First-principles data

cubic AgAuMg2 in Fm-3m, (110) surface plane, film 18.5 angstroms in thickness
functional: MS-PBEl
workfunction: 4.0 eV

tetragonal Ge2MgSrZn in I-4m2, (100) surface plane, film 4.4 angstroms in thickness
functional: r²SCAN+SOC
workfunction: 2.9 eV

tetragonal CsCuF3 in P4/mbm, (100) surface plane, film 6.4 angstroms in thickness
functional: LDA
remark: doubtful
workfunction: 5.9 eV

orthorhombic AsTeY in Pnma, (001) surface plane, film 4.0 angstroms in thickness
functional: LDA
workfunction: 5.3 eV

tetragonal Hf2Ir3Mg in P4/mmm, (101) surface plane, film 15.0 angstroms in thickness
functional: LDA
workfunction: 4.0 eV

SrAu2ZnSn in I-4m2, (100) surface, 11.0 Å film
functional: r²SCAN+SOC
workfunction: 3.9 eV

tetragonal Au4CaPd2 in I4/mmm, (101) surface plane, film 4.2 angstroms in thickness
functional: rev-vdW-DF2
workfunction: 5.3 eV

tetragonal CoNi5 in P4/mmm, (110) surface plane, film 3.5 angstroms in thickness
functional: PBEsol
workfunction: 5.1 eV

HfPt2S3Se3, As_{S} (site 2 of 3) in a sheet, 1/9 substitution
functional: r²SCAN+rVV10
remark: doubtful
workfunction: 5.8 eV

tetragonal Al5CoCuPt in P4mm, (110) surface plane, film 6.0 angstroms in thickness
functional: HSE06
remark: doubtful
workfunction: 4.7 eV

orthorhombic Cu2NiSc3 in Cmmm, (010) surface plane, film 20.2 angstroms in thickness
functional: r2SCAN
workfunction: 3.5 eV

rhombohedral CrIr2Pd in R-3m, (11-20) surface plane, film 6.7 angstroms in thickness
functional: HSE06
workfunction: 4.7 eV

Sc2CoSi2 in P4/mbm, (100) surface, 12.2 Å film
functional: HSE06
workfunction: 3.5 eV

monoclinic Ag5F6 in C2/m, (010) surface plane, film 4.9 angstroms in thickness
functional: HSE06
workfunction: 5.8 eV

orthorhombic Ni3Rh2 in Immm, (001) surface plane, film 12.8 angstroms in thickness
functional: HSE06
workfunction: 4.4 eV

trigonal Cu2P2Sn in P-3m1, (10-11) surface plane, film 5.9 angstroms in thickness
functional: r²SCAN+D3(BJ)
workfunction: 4.8 eV